{"formula": "Ag2ClF2", "sg": "Fddd", "case": "(001) facet, 7.1 Å thick", "xc": "r2SCAN+D3(BJ)-ATM", "work function [eV]": 6.6}
{"formula": "Sc5SiS5", "sg": "C2/m", "case": "(100) surface, 16.5 Å film", "xc": "BEEF-vdW", "work function [eV]": 4.0}
{"formula": "Hf4InC2As", "sg": "P-6m2", "case": "(11-20) facet, 8.3 Å thick", "xc": "HSE06", "work function [eV]": 3.5}
{"formula": "ordered W0.1Mo0.9", "sg": "P4/mmm", "case": "(110) facet, 8.9 Å thick", "xc": "r2SCAN+SOC", "work function [eV]": 4.6}
{"formula": "NbRh", "case": "(101)-oriented slab, around 11 angstroms thick, outermost niobium swapped out for tantalum", "xc": "PBEsol", "work function [eV]": 4.6}
{"formula": "LaIr2Ge2", "sg": "P4/nmm", "case": "(100) facet, 4.3 Å thick", "xc": "HSE06", "work function [eV]": 4.0}
{"formula": "Ba3SnCl2", "case": "(010)-oriented slab, ~10 Å thick, indexed on the ordered crystal's axes, outermost Ba replaced by Pb", "xc": "r2SCAN", "work function [eV]": 4.2}
{"formula": "Ti3CuAl2", "sg": "P2/m", "case": "(001) surface, 6.8 Å film", "xc": "r2SCAN+D3(BJ)-ATM", "work function [eV]": 4.3}
{"formula": "KIrS2", "sg": "R-3m", "case": "(11-20) facet, 5.6 Å thick", "xc": "HSE06", "work function [eV]": 3.8}
{"formula": "Ni3AgAl4", "sg": "P4/mmm", "case": "(110) facet, 6.1 Å thick", "xc": "HSE06", "work function [eV]": 4.8}
{"formula": "La4SnSe3", "sg": "I4/mmm", "case": "(100) facet, 15.4 Å thick", "xc": "r2SCAN", "work function [eV]": 2.8}
{"formula": "Ti8N3O2", "sg": "C2/m", "case": "(110) facet, 15.1 Å thick", "xc": "PBEsol", "work function [eV]": 3.6}
{"formula": "PrCoGe", "sg": "P4/nmm", "case": "(100) surface, 4.1 Å film", "xc": "PBEsol", "work function [eV]": 3.2}
{"formula": "TaFe2Pt", "sg": "I-4m2", "case": "(100) surface, 3.7 Å film", "xc": "HSE06", "work function [eV]": 4.3}
{"formula": "CaHf4Zn5", "sg": "P4/mmm", "case": "(110) facet, 7.0 Å thick", "xc": "r2SCAN", "work function [eV]": 4.0}
{"formula": "SnAs", "case": "(110)-oriented slab, around 12 angstroms thick, outermost tin swapped out for silicon", "xc": "r2SCAN", "remark": "doubtful", "work function [eV]": 5.0}
{"formula": "Ca2AuGa", "sg": "Amm2", "case": "(010) facet, 8.2 Å thick", "xc": "LDA", "work function [eV]": 3.2}
{"formula": "TaNbSi", "case": "(110)-oriented slab, ~9 Å thick ({112} of the parent tetragonal lattice)", "xc": "PBEsol", "work function [eV]": 4.0}
{"formula": "CrZrTaC3", "sg": "Imm2", "case": "(010) facet, 8.9 Å thick", "xc": "PBEsol", "work function [eV]": 3.9}
{"formula": "LaPdCd", "sg": "P-62m", "case": "(10-10) facet, 6.6 Å thick", "xc": "PBEsol", "work function [eV]": 3.0}
{"formula": "Sr3Co2O4Cl2", "case": "(101)-oriented slab, with a thickness of about 8 Å", "xc": "GAM", "work function [eV]": 3.8}
{"formula": "westerveldite (FeAs)", "case": "(001) facet, 11.8 Å thick", "xc": "BEEF-vdW", "remark": "not the ground state", "work function [eV]": 5.0}
{"formula": "Ir2Rh", "sg": "I4/mmm", "case": "(001) facet, 11.4 Å thick", "xc": "MS0", "work function [eV]": 5.7}
{"formula": "Ta3Mo", "sg": "Imma", "case": "(001) facet, 9.2 Å thick", "xc": "r2SCAN", "work function [eV]": 4.9}